DFT results

Q: What does r2SCAN meta-GGA give for orthorhombic FeCoNi5 (space group Imm2) (same cell size and shape as FeNi5Pt)?
A: The magnetization M is 1.20 μ_B/atom.

Q: What does LDA+U give for triclinic CuS2O7 (space group P-1) (at a pressure of 3 GPa)?
A: The largest on-site spin moment is 0.000 μB.